Computed values

Calculations on C$_{10}$H$_{20}$MgO$_{12}$ (P$\bar{1}$) (at 0.5 GPa) with rVV10 yield a lowest optical phonon at the zone centre (negative if imaginary) of 58.53 cm⁻¹.
With PET-OMat-S (machine-learned potential), we obtain for Hf$_3$Nb (Cmcm) a lowest optical phonon at the zone centre (negative if imaginary) of 46.21 cm⁻¹.